First-principles data

Crystal	Symmetry	Case	Theory	Substitutional energy [eV]
TiCu3	P63/mmc	Zn substituting for Cu, 1 in 18	r2SCAN+rVV10	-0.3
MgAg2Sn	P4/mmm	Pb substituting for Sn, 1 in 8	DFT-HSE06	0.3